{"compound": "hydroxylated monoclinic HfO2(-111), with 2.3 terminal OH and 2.3 bridging OH per nm²", "system": "F atom (in F5W; bonded to W; F-W 1.85 Å) of the adsorbed product of the step O-H* + WF6 → O-WF5* + HF, coverage 0.76 per nm²", "method": "r²SCAN on r²SCAN+rVV10 geometries", "remark": "the product may have lower forms", "ground-state q_Bader(F) [e]": -0.59, "Bader charge of F with the core hole (hole charge included) [e]": 0.06, "increase in the adsorbate's Bader electron population with the core hole (an overestimate of the charge transfer)": 0.34}
{"compound": "slab model of the tetragonal ZrO2 (100) surface (P42/nmc, free-standing, 8 cation layers)", "system": "indexed on a 3.6 × 3.6 × 5.2 Å cell, with 3 × (O replaced by 2 F) on each face per 37 Å² cell", "method": "r²SCAN+rVV10", "remark": "not checked against measurements; it may have no barrier to the lower form; only metastable; the k-mesh can miss a band edge", "ionization energy (IE) on the side with the higher vacuum energy [eV]": 9.74, "IE (lower-E_vac face) [eV]": 9.62, "electron affinity of the surface with the higher vacuum level [eV]": 5.36, "EA (lower-vacuum-level face) [eV]": 5.23, "computed band gap Eg (counting any surface states) [eV]": 4.39}
{"compound": "gaseous NbS2⁺", "system": "cation of: niobium disulfide", "method": "ωB97M-V//ωB97X-D3(BJ)", "spin multiplicity of the ground state": 1}
{"compound": "Sc + Au system (two neutral atoms in free space)", "system": "lowest electronic state found, positive if the Au end is positive", "method": "scalar-relativistic r²SCAN", "μ at 1.3 Å separation [D]": -5.59, "μ at 1.4 Å separation [D]": -1.81, "μ at 1.5 Å separation [D]": -2.21, "μ at 1.6 Å separation [D]": -2.59, "μ at 1.8 Å separation [D]": -0.14, "μ at 2 Å separation [D]": -0.70}
{"compound": "adsorbed GeCl4 on hydroxylated alpha-Al2O3(0001), 15.3 bridging OH/nm²", "system": "coverage 0.73 per nm², intact", "method": "rev-vdW-DF2//r²SCAN+rVV10", "remark": "not checked against measurements", "binding energy to the surface (negative if bound) [eV]": -0.43}
{"compound": "copper (111) surface with a quarter of its top-layer atoms replaced by zinc", "method": "RPBE", "remark": "the added element's arrangement is assumed", "work function [eV]": 4.43}
{"compound": "amorphous In-Ga-Zn oxide (In:Ga:Zn = 2:1:1)", "system": "O atom (bonded to 3 In and 1 Ga; to 4 In without the defect; 2.92 Å from the defect) at an O vacancy holding one H (charge +1; as H on metal; the missing O was bonded to 1 In, 1 Ga and 1 Zn; nearest metals Zn at 1.7 Å, In at 2.1 Å, Ga at 2.5 Å, Ga at 3.0 Å and Zn at 3.6 Å)", "method": "r2SCAN", "remark": "not checked against measurements; a learned potential made the glass; includes a lasting rearrangement of the glass; without the cell's charged background, about 0.2 eV higher per unit of positive charge; with the core hole its sign may differ", "initial-state O 1s core-level binding energy shift relative to the O average in the defect-free film [eV]": -0.27, "initial-state O 1s core-level shift (CLS) from the same atom's binding energy in the pristine structure [eV]": 0.13}
{"compound": "quartz (SiO2)", "space_group": "P3_221", "system": "H_i–Ga_Si complex, charge -1, spin 1/2, about C1 symmetry", "method": "HSE06", "remark": "this charge is never the stable one", "integrated spin density summed over all Ga sites [electrons]": 0.56, "integrated spin density summed over all H sites [electrons]": 0.00, "integrated spin density summed over all O sites [electrons]": 0.42, "integrated spin density summed over all Si sites [electrons]": 0.02}
{"compound": "5-coordinate surface site on α-AlF3(01-12)", "system": "reaction Al* + F* + HCl(g) → AlCl* + HF(g) at a top Al atom (originally bonded to 5 F), 1.92 nm² cell", "method": "HSE06-D3(BJ)//r²SCAN+rVV10", "remark": "not checked against measurements; a state may be metastable", "reaction energy of the ligand's uptake [eV]": 0.90}
{"compound": "S_ads on free-standing monolayer puckered GeS", "method": "dielectric-dependent range-separated hybrid r²SCAN", "remark": "the defect holds the carrier little better than the perfect sheet does; the same atoms are lower as another defect; a charge is only barely stable; such values missed their lab check", "transition level ε(1-/2-) measured from the VBM [eV]": 3.17, "transition level ε(1-/2-) measured down from the CBM [eV]": 0.29, "Fermi-level position of the -1/-2 charge-state transition, with the vacuum level as zero [eV]": -2.97}
{"compound": "amorphous hydrogenated silicon carbonitride (a-SiCN:H) containing 39 at.% hydrogen (Si36N22C28H54 model)", "system": "reaction Si-H + CH3OH → Si-OCH3 + H2 of one molecule with one Si-H bond, at one 1.49 Å bond picked as typical, with the attacked Si bonded to 1 H, 2 N and 1 C, and the leaving H to 1 Si, in the product", "method": "r²SCAN+rVV10", "remark": "the glass is a bond-switching model", "Bader charge on the attacked Si atom [e]": 3.05, "Bader charge of the molecule-derived O [e]": -1.39}
{"compound": "amorphous SiO2 on rutile SnO2(101)", "system": "O atom (bonded to 3 Sn at 2.05 to 2.06 Å; 5.7 Å into the rutile SnO2 from the interface) in a stack", "method": "HSE06 ΔSCF", "remark": "atoms' shifts narrowly missed their lab check; one small model of the interface", "core-level O 1s binding-energy shift (relative to the mean line inside the rutile SnO2) [eV]": 0.12}
{"compound": "gas-phase dissociation Te(iPr)Cl⁺ → TeCl + iPr⁺", "method": "ωB97M-V//ωB97X-D3(BJ)", "remark": "not checked against measurements", "0 K dissociation energy [eV]": 1.23}
{"compound": "monoclinic InGaZnO4", "space_group": "P2/m", "system": "Si_Ga–Li_Zn complex, with its cations ordered, in its lowest form at each charge", "method": "HSEsol", "remark": "not checked against measurements", "transition level ε(1+/0) measured from the VBM [eV]": 0.28, "∂(ε(+1/0) − E_VBM)/∂P [meV/GPa]": -21, "pressure coefficient of the depth of the (+1/0) charge transition level below the conduction band edge [meV/GPa]": 43}
{"compound": "regular Si-Si bond with added NH near the interface of SiO2 on Si(001) (model 2)", "system": "1.9 Å into the Si from interface 1", "method": "HSE06", "remark": "one site in one model", "total spin moment in charge state 0 [μ_B]": 0.00}
{"compound": "the reaction Al(N(CH3)3)* → Al* + N(CH3)3* on Al/Sc-terminated Al3Sc(111)", "method": "optB88-vdW//rev-vdW-DF2", "remark": "the same calculation in rev-vdW-DF2 missed its lab check", "activation energy (Ea) relative to the adsorbed reactant state [eV]": 0.60}
{"compound": "gaseous PbBr", "system": "name: lead monobromide", "method": "binary-encounter-Bethe (BEB) theory on Hartree-Fock orbitals with an ωB97M-V threshold", "remark": "not checked against measurements; too low, as an outer core shell is left out", "total electron impact ionisation cross-section at 50 eV [Å²]": 9.07, "total electron impact ionisation cross-section at 70 eV [Å²]": 8.76, "total electron impact ionisation cross-section at 100 eV [Å²]": 7.90, "total electron impact ionisation cross-section at 200 eV [Å²]": 5.62, "total electron impact ionisation cross-section at 500 eV [Å²]": 3.04, "total electron impact ionisation cross-section at 1000 eV [Å²]": 1.78}
{"compound": "bixbyite Sc2O3", "system": "B_Sc, on the 24d site with 6 O neighbours at a mean 2.12 Å", "method": "HSE06", "remark": "the carriers may be the host's own; a charge may not be stable; the host's gap may be too narrow", "transition level ε(4+/2+) measured from the VBM [eV]": 0.77, "transition level ε(4+/2+) measured down from the CBM [eV]": 4.94, "transition level ε(2+/0) measured from the VBM [eV]": 1.17, "transition level ε(2+/0) measured down from the CBM [eV]": 4.54}
{"compound": "polar orthorhombic ZrO2 (No. 29) with 6.25% of the anions replaced by N and 3.12% of the O sites vacant to balance charge", "system": "stress-free, Zr32O58N4 cell", "method": "LDA", "remark": "not checked against measurements; the polar phase is strongly distorted; a more distorted form of the stress-free polar phase is lower", "bulk modulus K (VRH) [GPa]": 230, "GH [GPa]": 96}
{"compound": "bare W(110)", "system": "trichloro(cyclopentadienyl)hafnium adsorbed on a full inhibitor layer of butanethiol (bound by BuSH → C4H9* + S* + ½ H2; 2.7 per nm²), less one molecule per cell,, 1.48 nm² cell, gas at 10 Pa", "method": "transition-state theory on rev-vdW-DF2//r²SCAN+rVV10", "remark": "not checked against measurements; with estimated vibrations", "log10 θ_mol,eq (fractional, non-reactive) at 250 °C": -0.2}
{"compound": "an isolated pair of neutral Mn and Re atoms", "system": "lowest electronic state found, relative to the separate atoms", "method": "scalar-relativistic r²SCAN", "remark": "not checked against measurements", "E_int at R = 0.3 Å [eV]": 10309.0, "E_int at R = 0.35 Å [eV]": 6846.0, "E_int at R = 0.4 Å [eV]": 4638.6, "E_int at R = 0.45 Å [eV]": 3230.0, "E_int at R = 0.5 Å [eV]": 2312.7, "E_int at R = 0.6 Å [eV]": 1250.4}
{"compound": "one Fe atom on free-standing monolayer 1H-WS2 with two neighbouring empty S columns", "method": "HSE06+rVV10 on r²SCAN+rVV10 geometries", "remark": "the same calculation in r2SCAN+rVV10 missed its lab check", "adsorption energy at the most stable site, relative to the isolated atom (positive = bound) [eV]": 3.60, "penetration transition-state energy vs. free atom [eV]": -0.69, "ΔE at the most stable site, relative to an adatom on the defect-free sheet [eV]": -2.97, "ETS for penetration vs. adatom on the pristine sheet [eV]": -0.06}
{"compound": "H out-diffusion at the Al(111) surface", "system": "2.0 H atoms/nm², from its most stable site up to 2.15 Å deep to that on the surface, no tunneling", "method": "BEEF-vdW + harmonic transition-state theory on rescaled rev-vdW-DF2 geometries and vibrations", "log10 k (k in s⁻¹) at 200 °C": 12.2, "log10 k (k in s⁻¹) at 300 °C": 12.4, "log10 k (k in s⁻¹) at 400 °C": 12.6}
{"compound": "C2H2* → CHC* + H* on Si/Ti-terminated Ti5Si3(0001)", "method": "optB88-vdW//rev-vdW-DF2", "remark": "not checked against measurements; the program warned about an electronic state", "ΔE_rxn (species adsorbed separately) [eV]": -0.62}